Calculated properties

Compound & Symmetry & Theory & Result \\
\hline
Sc6RhCu5 & Cmmm & r2SCAN meta-GGA & unscreened Drude plasma frequency ħω_p 4.55 eV; minimum unscreened plasma energy over polarizations 4.25 eV; lowest bulk plasmon energy 12.93 eV; localised surface plasmon Q factor (−ε1/ε2) for 633 nm light 0.50; absorptance averaged over the solar spectrum in the opaque limit 40 %; T_lum (film thickness 10 nm) 52 % \\
CaIn2Te4 & I422 & r2SCAN+rVV10 & magnitude of CQ(In) 35.2 MHz; highest nuclear quadrupole resonance frequency of indium 5.82 MHz; principal EFG component Vzz at the Te site -33.9 ×10²¹ V/m²; electric field gradient asymmetry η at the tellurium nucleus 0.21 \\
BrCsF & I4/mmm & HSE06 hybrid DFT & computed lowest direct bandgap 3.93 eV; computed band-gap energy (incl. SOC) 3.76 eV \\
Al2Cl8Pb & C2/c & r2SCAN+rVV10 & E_form -1.7 eV atom⁻¹ \\